DFT results

crystal	case	method	remark	result
isolated system of one neutral iodine atom and one neutral tantalum atom	lowest electronic state found, relative to the separate atoms	scalar-relativistic CCSD(T)	not checked against measurements; lacks spin-orbit coupling, which matters here; less sure, as one determinant describes the pair poorly	interatomic potential energy U(r) at r = 2 Å 2.145 eV; interatomic potential energy U(r) at r = 2.4 Å -2.591 eV
isolated system of one neutral chromium atom and one neutral lanthanum atom	lowest electronic state found, relative to the separate atoms	scalar-relativistic ωB97M-V	not checked against measurements	interatomic potential energy U(r) at r = 0.3 Å 8383.8 eV; interatomic potential energy U(r) at r = 0.35 Å 5660.2 eV; interatomic potential energy U(r) at r = 0.4 Å 3977.2 eV; interatomic potential energy U(r) at r = 0.45 Å 2843.2 eV; interatomic potential energy U(r) at r = 0.5 Å 2032.9 eV; interatomic potential energy U(r) at r = 0.6 Å 1091.1 eV
isolated system of one neutral carbon atom and one neutral iodine atom	lowest electronic state found, relative to the separate atoms	scalar-relativistic CCSD(T)	not checked against measurements	interatomic potential energy U(r) at r = 1.1 Å 41.64 eV; interatomic potential energy U(r) at r = 1.2 Å 25.19 eV; interatomic potential energy U(r) at r = 1.3 Å 14.36 eV; interatomic potential energy U(r) at r = 1.4 Å 7.382 eV; interatomic potential energy U(r) at r = 1.5 Å 2.976 eV; interatomic potential energy U(r) at r = 1.6 Å 0.264 eV
an isolated pair of neutral C and Sn atoms	lowest electronic state found, relative to the separate atoms	scalar-relativistic CCSD(T)	not checked against measurements	interatomic potential energy U(r) at r = 1.6 Å -0.414 eV; interatomic potential energy U(r) at r = 1.8 Å -2.435 eV
an isolated pair of neutral Al and P atoms	lowest electronic state found, relative to the separate atoms	scalar-relativistic ωB97M-V	not checked against measurements	interatomic potential energy U(r) at r = 1.5 Å 5.442 eV; interatomic potential energy U(r) at r = 1.6 Å 2.539 eV; interatomic potential energy U(r) at r = 1.8 Å -0.527 eV; interatomic potential energy U(r) at r = 2 Å -1.927 eV
isolated system of one neutral molybdenum atom and one neutral tin atom	lowest electronic state found, relative to the separate atoms	scalar-relativistic CCSD(T)	not checked against measurements	interatomic potential energy U(r) at r = 0.4 Å 5704.5 eV; interatomic potential energy U(r) at r = 0.45 Å 4080.9 eV; interatomic potential energy U(r) at r = 0.5 Å 3025.9 eV; interatomic potential energy U(r) at r = 0.6 Å 1741.2 eV; interatomic potential energy U(r) at r = 0.7 Å 1014.2 eV; interatomic potential energy U(r) at r = 0.8 Å 597.6 eV
an isolated pair of neutral Na and Ta atoms	lowest electronic state found, relative to the separate atoms	scalar-relativistic LDA	not checked against measurements; lacks spin-orbit coupling, which matters here	interatomic potential energy U(r) at r = 2.6 Å -1.043 eV
an isolated pair of neutral Ar and As atoms	lowest electronic state found, relative to the separate atoms	scalar-relativistic r2SCAN	not checked against measurements	interatomic potential energy U(r) at r = 1.1 Å 73.02 eV; interatomic potential energy U(r) at r = 1.2 Å 48.70 eV; interatomic potential energy U(r) at r = 1.3 Å 32.48 eV; interatomic potential energy U(r) at r = 1.4 Å 21.79 eV; interatomic potential energy U(r) at r = 1.5 Å 14.78 eV; interatomic potential energy U(r) at r = 1.6 Å 10.18 eV
isolated system of one neutral manganese atom and one neutral cesium atom	lowest electronic state found, relative to the separate atoms	scalar-relativistic MP2	not checked against measurements	interatomic potential energy U(r) at r = 2.8 Å 1.148 eV; interatomic potential energy U(r) at r = 3 Å 0.685 eV; interatomic potential energy U(r) at r = 3.25 Å 0.295 eV
isolated system of one neutral helium atom and one neutral manganese atom	lowest electronic state found, relative to the separate atoms	scalar-relativistic r2SCAN	not checked against measurements	interatomic potential energy U(r) at r = 0.6 Å 73.47 eV; interatomic potential energy U(r) at r = 0.7 Å 45.77 eV; interatomic potential energy U(r) at r = 0.8 Å 29.11 eV; interatomic potential energy U(r) at r = 0.9 Å 18.69 eV; interatomic potential energy U(r) at r = 1 Å 12.21 eV; interatomic potential energy U(r) at r = 1.1 Å 8.239 eV
isolated system of one neutral fluorine atom and one neutral arsenic atom	lowest electronic state found, relative to the separate atoms	scalar-relativistic CCSD(T)	not checked against measurements	interatomic potential energy U(r) at r = 0.15 Å 9932.9 eV; interatomic potential energy U(r) at r = 0.2 Å 5700.6 eV; interatomic potential energy U(r) at r = 0.3 Å 2420.3 eV; interatomic potential energy U(r) at r = 0.35 Å 1636.9 eV; interatomic potential energy U(r) at r = 0.4 Å 1140.7 eV; interatomic potential energy U(r) at r = 0.45 Å 817.4 eV
isolated system of one neutral niobium atom and one neutral iridium atom	lowest electronic state found, relative to the separate atoms	scalar-relativistic MP2	not checked against measurements; lacks spin-orbit coupling, which matters here; far from CCSD(T), as second order isn't enough	interatomic potential energy U(r) at r = 1.5 Å 9.893 eV; interatomic potential energy U(r) at r = 1.6 Å 1.527 eV; interatomic potential energy U(r) at r = 1.8 Å -6.353 eV
an isolated pair of neutral Br and Rb atoms	lowest electronic state found, relative to the separate atoms	scalar-relativistic MP2	not checked against measurements	interatomic potential energy U(r) at r = 1.2 Å 82.53 eV; interatomic potential energy U(r) at r = 1.3 Å 56.89 eV; interatomic potential energy U(r) at r = 1.4 Å 40.04 eV; interatomic potential energy U(r) at r = 1.5 Å 28.79 eV; interatomic potential energy U(r) at r = 1.6 Å 20.52 eV; interatomic potential energy U(r) at r = 1.8 Å 9.021 eV
isolated system of one neutral helium atom and one neutral niobium atom	lowest electronic state found, relative to the separate atoms	scalar-relativistic LDA	not checked against measurements	interatomic potential energy U(r) at r = 1.3 Å 4.225 eV; interatomic potential energy U(r) at r = 1.4 Å 2.335 eV; interatomic potential energy U(r) at r = 1.5 Å 1.181 eV; interatomic potential energy U(r) at r = 1.6 Å 0.506 eV; interatomic potential energy U(r) at r = 1.8 Å -0.048 eV; interatomic potential energy U(r) at r = 2 Å -0.134 eV
isolated system of one neutral oxygen atom and one neutral krypton atom	lowest electronic state found, relative to the separate atoms	scalar-relativistic PBE0	not checked against measurements	interatomic potential energy U(r) at r = 1 Å 42.54 eV; interatomic potential energy U(r) at r = 1.1 Å 24.42 eV; interatomic potential energy U(r) at r = 1.2 Å 13.95 eV; interatomic potential energy U(r) at r = 1.3 Å 7.959 eV; interatomic potential energy U(r) at r = 1.4 Å 4.590 eV; interatomic potential energy U(r) at r = 1.5 Å 2.755 eV
isolated system of one neutral yttrium atom and one neutral hafnium atom	lowest electronic state found, relative to the separate atoms	scalar-relativistic ωB97M-V	not checked against measurements; lacks spin-orbit coupling, which matters here	interatomic potential energy U(r) at r = 1.1 Å 141.1 eV; interatomic potential energy U(r) at r = 1.2 Å 91.23 eV; interatomic potential energy U(r) at r = 1.3 Å 59.51 eV; interatomic potential energy U(r) at r = 1.4 Å 38.75 eV; interatomic potential energy U(r) at r = 1.5 Å 25.08 eV; interatomic potential energy U(r) at r = 1.6 Å 15.95 eV
isolated system of one neutral boron atom and one neutral antimony atom	lowest electronic state found, relative to the separate atoms	scalar-relativistic ωB97M-V	not checked against measurements	interatomic potential energy U(r) at r = 1.5 Å 3.119 eV; interatomic potential energy U(r) at r = 1.6 Å 0.864 eV; interatomic potential energy U(r) at r = 1.8 Å -1.417 eV; interatomic potential energy U(r) at r = 2 Å -2.189 eV
isolated system of one neutral rhenium atom and one neutral mercury atom	lowest electronic state found, relative to the separate atoms	scalar-relativistic Hartree-Fock	not checked against measurements; lacks spin-orbit coupling, which matters here	interatomic potential energy U(r) at r = 2 Å 7.457 eV; interatomic potential energy U(r) at r = 2.2 Å 3.807 eV; interatomic potential energy U(r) at r = 2.4 Å 2.112 eV; interatomic potential energy U(r) at r = 2.6 Å 1.170 eV; interatomic potential energy U(r) at r = 2.8 Å 0.681 eV
isolated system of one neutral copper atom and one neutral germanium atom	lowest electronic state found, relative to the separate atoms	scalar-relativistic r2SCAN	not checked against measurements	interatomic potential energy U(r) at r = 2 Å -2.138 eV
isolated system of one neutral neon atom and one neutral cadmium atom	lowest electronic state found, relative to the separate atoms	scalar-relativistic PBE0	not checked against measurements	interatomic potential energy U(r) at r = 1.8 Å 3.052 eV; interatomic potential energy U(r) at r = 2 Å 1.530 eV; interatomic potential energy U(r) at r = 2.2 Å 0.803 eV; interatomic potential energy U(r) at r = 2.4 Å 0.431 eV; interatomic potential energy U(r) at r = 2.6 Å 0.231 eV; interatomic potential energy U(r) at r = 2.8 Å 0.121 eV
an isolated pair of neutral P and Sb atoms	lowest electronic state found, relative to the separate atoms	scalar-relativistic MP2	not checked against measurements; less sure, as one determinant describes the pair poorly; the basis may hold a barely bound electron too tightly	interatomic potential energy U(r) at r = 0.4 Å 2636.0 eV
isolated system of one neutral nickel atom and one neutral lutetium atom	lowest electronic state found, relative to the separate atoms	scalar-relativistic CCSD(T)	not checked against measurements	interatomic potential energy U(r) at r = 0.3 Å 10823.6 eV; interatomic potential energy U(r) at r = 0.35 Å 7147.4 eV; interatomic potential energy U(r) at r = 0.8 Å 378.3 eV; interatomic potential energy U(r) at r = 0.9 Å 215.9 eV; interatomic potential energy U(r) at r = 1.3 Å 25.60 eV; interatomic potential energy U(r) at r = 1.4 Å 14.08 eV
isolated system of one neutral carbon atom and one neutral lanthanum atom	lowest electronic state found, relative to the separate atoms	scalar-relativistic Hartree-Fock	not checked against measurements	interatomic potential energy U(r) at r = 1 Å 61.72 eV; interatomic potential energy U(r) at r = 1.1 Å 37.60 eV; interatomic potential energy U(r) at r = 1.2 Å 22.26 eV; interatomic potential energy U(r) at r = 1.3 Å 12.54 eV; interatomic potential energy U(r) at r = 1.4 Å 6.585 eV; interatomic potential energy U(r) at r = 1.5 Å 2.967 eV
isolated system of one neutral oxygen atom and one neutral barium atom	lowest electronic state found, relative to the separate atoms	scalar-relativistic LDA	not checked against measurements	interatomic potential energy U(r) at r = 0.5 Å 861.1 eV; interatomic potential energy U(r) at r = 0.6 Å 490.3 eV; interatomic potential energy U(r) at r = 0.7 Å 297.9 eV; interatomic potential energy U(r) at r = 0.8 Å 184.1 eV; interatomic potential energy U(r) at r = 0.9 Å 109.8 eV; interatomic potential energy U(r) at r = 1 Å 62.79 eV
isolated system of one neutral chromium atom and one neutral mercury atom	lowest electronic state found, relative to the separate atoms	scalar-relativistic Hartree-Fock	not checked against measurements	interatomic potential energy U(r) at r = 0.3 Å 10611.9 eV; interatomic potential energy U(r) at r = 0.35 Å 7065.0 eV; interatomic potential energy U(r) at r = 0.4 Å 4811.4 eV; interatomic potential energy U(r) at r = 0.45 Å 3387.9 eV; interatomic potential energy U(r) at r = 0.5 Å 2456.4 eV; interatomic potential energy U(r) at r = 0.6 Å 1352.3 eV
an isolated pair of neutral Te and Re atoms	lowest electronic state found, relative to the separate atoms	scalar-relativistic ωB97M-V	not checked against measurements	interatomic potential energy U(r) at r = 0.4 Å 8436.4 eV; interatomic potential energy U(r) at r = 0.45 Å 5843.7 eV; interatomic potential energy U(r) at r = 0.5 Å 4183.5 eV; interatomic potential energy U(r) at r = 0.6 Å 2301.7 eV; interatomic potential energy U(r) at r = 0.7 Å 1321.2 eV; interatomic potential energy U(r) at r = 0.8 Å 782.1 eV
an isolated pair of neutral Ta and Bi atoms	lowest electronic state found, relative to the separate atoms	scalar-relativistic MP2	not checked against measurements	interatomic potential energy U(r) at r = 1 Å 351.2 eV; interatomic potential energy U(r) at r = 1.1 Å 226.8 eV
isolated system of one neutral technetium atom and one neutral lutetium atom	lowest electronic state found, relative to the separate atoms	scalar-relativistic r2SCAN	not checked against measurements	interatomic potential energy U(r) at r = 0.35 Å 10210.9 eV; interatomic potential energy U(r) at r = 0.4 Å 6983.7 eV; interatomic potential energy U(r) at r = 0.45 Å 4889.3 eV; interatomic potential energy U(r) at r = 0.5 Å 3431.4 eV; interatomic potential energy U(r) at r = 0.6 Å 1790.3 eV; interatomic potential energy U(r) at r = 0.7 Å 1009.1 eV
isolated system of one neutral beryllium atom and one neutral vanadium atom	lowest electronic state found, relative to the separate atoms	scalar-relativistic MP2	not checked against measurements; less sure, as one determinant describes the pair poorly	interatomic potential energy U(r) at r = 1.2 Å 8.731 eV
isolated system of one neutral oxygen atom and one neutral zirconium atom	lowest electronic state found, relative to the separate atoms	scalar-relativistic r2SCAN	not checked against measurements	interatomic potential energy U(r) at r = 0.45 Å 897.1 eV; interatomic potential energy U(r) at r = 0.5 Å 667.9 eV; interatomic potential energy U(r) at r = 0.6 Å 383.4 eV; interatomic potential energy U(r) at r = 0.7 Å 218.1 eV
an isolated pair of neutral Be and Mn atoms	lowest electronic state found, relative to the separate atoms	scalar-relativistic PBE0	not checked against measurements	interatomic potential energy U(r) at r = 0.1 Å 7329.1 eV; interatomic potential energy U(r) at r = 0.125 Å 5143.7 eV; interatomic potential energy U(r) at r = 0.15 Å 3788.2 eV; interatomic potential energy U(r) at r = 0.2 Å 2222.6 eV; interatomic potential energy U(r) at r = 0.25 Å 1384.7 eV; interatomic potential energy U(r) at r = 0.3 Å 904.2 eV
an isolated pair of neutral H and Sb atoms	lowest electronic state found, relative to the separate atoms	scalar-relativistic Hartree-Fock	not checked against measurements	interatomic potential energy U(r) at r = 0.25 Å 676.8 eV; interatomic potential energy U(r) at r = 0.3 Å 458.0 eV; interatomic potential energy U(r) at r = 0.35 Å 317.3 eV; interatomic potential energy U(r) at r = 0.4 Å 225.1 eV; interatomic potential energy U(r) at r = 0.45 Å 163.7 eV; interatomic potential energy U(r) at r = 0.5 Å 122.1 eV